DFT results

tetragonal Ta2S5 (space group I4/mmm, No. 139) by DFT-r2SCAN -> density 3.654 g/cm³, mean distance to the nearest neighbour 2.322 Å, lattice constant a 6.482 Å, lattice constant c 11.30 Å, shortest distance from Ta to another atom 2.276 Å